DFT results

gaseous InH3(SMe2) (name: (dimethyl sulfide)trihydridoindium) was studied in ωB97M-V//ωB97X-D3(BJ), where its hydrogen 1s content of the orbital vacated by vertical electron removal equals 64 %, its indium 5p content of the orbital vacated by vertical electron removal equals 26 % and its rms radius of the orbital vacated by ionization without geometry relaxation equals 1.9 Å.
Within PBEsol, the point defect P_i in wurtzite gallium(III) nitride (P6_3mc, #186) (lowest-energy structure on the migration pathway) (remark: not checked against measurements) is found to have a ΔV_rel (q = +3, EF = EV) of 19.8 Å^3 and a charge-state +3 relaxation volume, Fermi level pinned to the conduction band edge of 36.6 Å^3.
Within r²SCAN+rVV10//rev-vdW-DF2, Rh(acac)2* + O* → Rh(CH3C(O)CHC(CH2)O)(acac)* + OH* on Rh(211) (acac: acetylacetonate) (remark: this method puts whole depositions too far uphill; the slab's lower magnetic state isn't used) is found to have a ΔrE for separately adsorbed species of -0.65 eV.
Within transition-state theory on rev-vdW-DF2//r²SCAN+rVV10, the reaction OH* + EtOH → OEt* + H2O (EtOH = ethanol) on OH-terminated amorphous TiO2 (4.1 OH nm⁻²) (at a gas pressure of 10 Pa, in a 1.46 nm² simulation cell) (remark: this method missed its lab check on sticking probabilities; a lower path may exist; one patch of a glass that a learned potential made; the saddle may be that of another motion) is found to have a log10(r_net / s⁻¹) per site at 150 °C, competing reactions neglected of 3.8, a log10(r_net / s⁻¹) per site at 250 °C, competing reactions neglected of 3.8, a log10(r_net / s⁻¹) per site at 350 °C, competing reactions neglected of 3.7 and a log10(r_net / s⁻¹) per site at 450 °C, competing reactions neglected of 3.6.
Within B2GP-PLYP-D3(BJ)//ωB97X-D3(BJ), the gas-phase dissociative ionization e⁻ + Bi(OMe)2 → Bi(OMe)⁺ + OCH3 + 2 e⁻ (remark: not checked against measurements) is found to have a thermochemical threshold at 0 K of 9.76 eV.
A surface Ni atom (bonded to 6 Al and 4 Ni, and to C of the adsorbate; 0.1 Å above the adsorbate-free surface's top heavy atom) beside intact adsorbed CF2 on bare NiAl(110) (coverage 1.08 per nm²) was studied in PBEsol ΔSCF on r²SCAN+rVV10 geometries (remark: its lab check passed, but had no case like this; at best metastable, as a reacted form is lower), where its Ni 2p3/2 binding energy (referenced to the Fermi level, calibrated to one measured line) equals 853.46 eV and its Ni 2p3/2 core-level shift with respect to the substrate line equals 0.59 eV.
Within r²SCAN+rVV10 with HSE06 band edges, B on Se's site in 2H-WSe2 (P63/mmc) (remark: such peaks were too low in GaN) is found to have an emission peak energy for radiative electron capture in charge state 0 of 1.10 eV.
the reaction Ru(cymene)(tmm)* → Ru(cyclo[C(CH(CH3)2)CHCHC(CH2)CHCH])(tmm)* + H* on Ru(0001) precovered with 10.1 H per nm² (1.59 nm² cell, cymene: p-cymene, tmm: trimethylenemethane) was studied in optB88-vdW//rev-vdW-DF2 (remark: the same calculation in rev-vdW-DF2 missed its lab check on clean surfaces' barriers; the search may have missed a lower arrangement of the layer; any barrier to entering the layer is left out), where its transition-state energy relative to the gas-phase reactant equals -0.98 eV.
Within PBE0-D3(BJ), gaseous OsO (remark: spin-orbit coupling is treated only roughly; a ground state's spin is unsure) is found to have a dipole moment of 3.24 D, an E_HOMO of -6.39 eV, a theoretical E_gap (HOMO-LUMO) of 2.69 eV, an E_ZPVE of 5.9 kJ mol⁻¹, a standard molar entropy S°_m(298 K) of 242 J/(mol K) and a strongest infrared absorption peak, harmonic wavenumber of 982 cm^-1.
Within PBEsol, the band of the antisymmetric deformation of CH3 bonded to Si (4 modes per cell) at the reacting site after the step O-H* + SiMe3(NMe2) → O-SiMe2(NMe2)* + CH4 on amorphous SiO2 surface with 4.1 OH groups per nm² (cell covering 1.5 square nanometres) (remark: not checked against measurements; one small patch, and a learned potential made the glass; the product may have lower forms; rough, from few k-points) is found to have an infrared intensity per cell, sum of the two in-plane polarizations of 29 km/mol.
Within CCSD(T)//ωB97X-D3(BJ), electron ionization of gaseous TeH(SiH3) with neutral loss of TeH to leave SiH3⁺ and 2 free electrons (remark: not checked against measurements) is found to have a thermochemical threshold at 0 K of 10.68 eV.
Within RPBE//r²SCAN+rVV10, the reaction La* + Cl* + Hacac(g) → La(acac)* + HCl(g) at a top La atom (originally bonded to 8 Cl) on LaCl3 (10-10) surface (simulation cell with a 1.96 nm² cross-section parallel to the surface) (remark: not checked against measurements) is found to have a ligand-uptake reaction energy of 0.28 eV.
Within scalar-relativistic r²SCAN, an isolated neutral Mg–Ge atom pair (lowest-energy spin-unrestricted solution found) is found to have a ⟨S²⟩(R = 0.2 Å) of 2.00, a ⟨S²⟩(R = 0.25 Å) of 0.00, a ⟨S²⟩(R = 0.3 Å) of 0.00, a ⟨S²⟩(R = 0.35 Å) of 0.00, a ⟨S²⟩(R = 0.4 Å) of 0.00 and a ⟨S²⟩(R = 0.45 Å) of 0.00.
Zn/O co-substituted wurtzite GaN (2.08% of cation sites Zn, 2.08% of anion sites O) (zero stress, one Ga47ZnN47O SQS supercell, coherent switching path through the planar layered-hexagonal structure) was studied in r²SCAN+rVV10 (remark: this method missed its lab check; real films switch at far lower fields), where its ideal coercive field from the steepest point of the switching energy profile, forward equals 40.2 MV/cm and its intrinsic coercive field from the maximum slope of the switching path, backward equals 40.2 MV/cm.
CHNH2 adsorbed on Si-terminated TaSi2(10-12) was studied in rev-vdW-DF2 (remark: the surface itself rearranges), where its net adsorbate charge (Bader partitioning of the electron density) equals -1.01 e, its ΔΦ_ads at an area of 1.53 nm² per adsorbate equals -0.41 eV and its highest harmonic vibrational frequency of the adsorbate equals 3414 cm^-1.
Within transition-state theory on r²SCAN+rVV10, bis(tert-butylimido)bis(dimethylamido)molybdenum adsorbed on a full inhibitor layer of acetic acid (bound by AcOH + NH2* → C2H3O2* + NH3; 4.3 per nm²), less one molecule per cell, on amorphous Si3N4 with 4.3 NH2 and 4.3 NH per nm² (1.16 nm² cell, gas at 10 Pa) (remark: not checked against measurements; one patch of a glass that a learned potential made; the slab has a lower form; with estimated vibrations) is found to have a lg θeq for molecular adsorption at 250 °C, with no reactions considered of -7.2.
Within transition-state theory on optB88-vdW//r²SCAN+rVV10, the reaction Ru(tmm)(CO)3 → Ru(tmm)(CO)2* + CO (Ru(tmm)(CO)3 = tricarbonyl(trimethylenemethane)ruthenium) at a full inhibitor layer of butylphosphonic acid (bound by BuPO3H2 + OH* → PC4H10O3* + H2O; 5.6 per nm²), less one molecule per cell, on Cu2O(100) with 5.6 bridging OH per nm² (a model of copper's native oxide) (1.43 nm² cell, gas at 10 Pa) (remark: not checked against measurements; a structure isn't fully relaxed; a surface atom is drawn up, over an unknown barrier; from a constrained structure, not a true saddle; the final products' energy is unknown; the reference layer relaxed to a lower form; with estimated vibrations) is found to have a log10(r_net / s⁻¹) per site at 150 °C, competing reactions neglected of -40.3, a log10(r_net / s⁻¹) per site at 250 °C, competing reactions neglected of -32.8 and a log10(r_net / s⁻¹) per site at 350 °C, competing reactions neglected of -27.7.
the reaction [V(H2O)6]³⁺ + F⁻ ⇌ [VF(H2O)5]²⁺ + H2O in aqueous solution was studied in LC-ωPBE-D3(BJ)/SMD//B3LYP-D4 with no outer waters (remark: the same calculation in ωB97M-V/SMD missed its lab check; the method's mean absolute error on like measurements is 8.8 log units), where its log stability constant (log₁₀ K) at 25 °C equals 25.3.
Within HSE06 on r²SCAN geometries, a Ga atom (neighbours O at 1.79, 1.83 and 1.88 Å; nearest metal Zn at 3.03 Å; 1.58 Å from the defect) with the most spin in its sphere at an O vacancy (charge +1; the missing O was bonded to 1 Ga and 3 Zn; nearest metals Ga at 1.6 Å, Zn at 2.0 Å, Zn at 2.2 Å, Zn at 2.3 Å and Zn at 3.2 Å) in amorphous Ga-Zn-O with Ga:Zn = 1:2 (remark: a learned potential made the glass; this form is never the stable one in HSE06) is found to have a Ns↑ − Ns↓ in the atom's PAW sphere of 0.091 electrons, a spin-up minus spin-down p occupancy of the atom's PAW sphere of 0.115 electrons and a d contribution to the atomic spin moment inside the PAW sphere of 0.010 electrons.
Within r²SCAN+rVV10, the band of the O-H stretch of OH bonded to three In (3 modes per cell) on hydroxylated (111) surface of bixbyite In2O3 with a bridging OH density of 3.4 nm⁻² (cell covering 1.8 square nanometres) is found to have a bond length averaged over the stretching bonds of 0.964 Å and an interatomic force constant along the bond axis, from the Cartesian Hessian of 49.5 eV/Å².
the gas-phase dissociative electron attachment e⁻ + FeCpH(CO)2 → FeCp(CO)2 + H⁻ was studied in r²SCAN-D4//ωB97X-D3(BJ) (remark: not checked against measurements), where its thermochemical threshold at 0 K equals 2.01 eV.
the gas-phase reaction Sn(tBu)(NMe2)3 → SnH(NMe2)3 + Me2C=CH2 was studied in ωB97M-V//PBE0-D3(BJ) (remark: not checked against measurements), where its enthalpy of activation at 298 K (one step) equals 306.7 kJ mol⁻¹, its single-step Gibbs free energy barrier at 298 K and 1 bar equals 307 kJ mol⁻¹, its single-step Gibbs free energy barrier at 500 K and 1 bar equals 307 kJ mol⁻¹ and its single-step Gibbs free energy barrier at 700 K and 1 bar equals 306 kJ mol⁻¹.
rock salt ZnO with Cd on 8.33% of the cation sites (stress-free, one quasi-random Zn44Cd4O48 cell) was studied in HSE06 on r²SCAN+rVV10 geometries (remark: the same calculation in r2SCAN+rVV10 missed its lab check), where its ΔE relative to wurtzite equals 256.6 meV per formula unit.
the reaction SiCl2(py)(g) + e⁻ → SiCl(py)(g) + Cl⁻(g) (py: pyridine) was studied in r²SCAN-D4//ωB97X-D3(BJ) (remark: not checked against measurements), where its thermochemical threshold at 0 K equals 0.32 eV.
Within r²SCAN+rVV10, the reaction Ge2H6(g) → GeH3* + GeH3* (dissociative adsorption; the two halves go to the two atoms of one dimer) at whichever two nearby dimer atoms give the lowest path (bare Ge and bare Ge) on clean Ge(001)-2×1 with +1.5% in-plane biaxial strain (cell cross-section 2.64 nm² parallel to the surface) is found to have a Ge-Ge distance at the transition state (a bond that the reaction forms, shorter of two) of 2.80 Å, a Ge-Ge distance at the transition state (a bond that the reaction forms, longer of two) of 3.49 Å, a d(Ge–Ge) at the TS (bond cleaved) of 2.70 Å and a lower bound on the magnitude of the imaginary frequency at the transition state of 134 cm^-1.
Within r2SCAN, normal Zn-O bond near the interface of a-HfO2 on a-In3GaZn2O8 (0.4 Å into the amorphous HfO2 from interface 2, total charge 0, reaction: Zn-O + H2 → Zn-H + H-O) (remark: one path at one site in one model; the bonds that change differ from those named; not checked against measurements) is found to have an Ea,fwd of 0.86 eV, an ETS − EFS of 0.80 eV and a reaction energy of 0.06 eV.
the gas-phase dissociative ionization e⁻ + IrMe(CO)2 → IrMe(CO) + CO⁺ + 2 e⁻ was studied in r²SCAN-D4//ωB97X-D3(BJ) (remark: not checked against measurements), where its thermochemical threshold at 0 K equals 16.11 eV.
dissociative electron capture by gaseous InF3(CO) to form the InF3⁻ anion and neutral CO was studied in CCSD(T)//ωB97X-D3(BJ) (remark: not checked against measurements), where its thermochemical threshold at 0 K equals -1.96 eV.
Within HSE06, the V_Si-Li_i associate in diamond cubic silicon (M_tot = 3 μ_B at q = 0, M_tot = 2 μ_B at q = -1) (remark: the spin is unsure) is found to have an acceptor level (0/1-) above Ev of 0.69 eV and an acceptor level (0/1-) below Ec of 0.45 eV.
Within RPBE on rescaled r²SCAN geometries, an isolated [111] nanowire with a diameter of 0.99 nm, made of Au (gold) (Fm-3m, #225) (31-atom repeat unit) is found to have a DOS at EF of 0.442 states/(eV atom).
Si–H bond cleavage in SiHF2-H by H2O in aqueous solution (pure water, 3 explicit water molecules added, via the associative pathway) was studied in LC-ωPBE-D3(BJ)/SMD//B3LYP-D4 (remark: this method missed its lab check; the change with temperature is unreliable), where its log10 of the reaction rate per bond in 1/s from the Eyring equation for pure water at 80 °C equals 2.0 and its log10 of the reaction rate per bond in 1/s from the Eyring equation for pure water at 160 °C equals 2.6.
The As primary knock-on atom (PKA) in GaAs (gallium(III) arsenide) (F-43m, #216) (E_PKA = 14.3 eV, one run, T = 0 K, 144 atoms, CN = 4 (Ga), initial velocity along [1 0.08 0.09], 55° off the PKA→bonded neighbor vector, impact parameter b = 1.5 Å to Ga 4.5 Å ahead) was studied in r²SCAN molecular dynamics, where its number of arsenic vacancies remaining equals 1, its number of gallium vacancies remaining equals 0.00, its residual misplaced atom count (interstitial, shifted or anti-site) equals 2, its number of replacement atoms (excluding antisites) equals 0.00 and its final PKA displacement equals 5.4 Å.